Simulation summary

| formula | case | theory | QTAIM charge of the Ni atom with the defect in the +1 charge state [e] | QTAIM charge of the Ni atom with the defect in the 0 charge state [e] | QTAIM charge of the Ni atom with the defect in the -1 charge state [e] | QTAIM charge of the Ni atom with the defect in the -2 charge state [e] | QTAIM charge of the Ni atom with the defect in the -3 charge state [e] |
|---|---|---|---|---|---|---|---|
| cubic dysprosium oxide | nickel on the dysprosium site, lattice site of multiplicity 8 and Wyckoff letter a, bonded to 6 O, bond lengths averaging 2.28 Å | r2SCAN | 1.52 | 1.42 | 1.28 | 0.67 | 0.11 |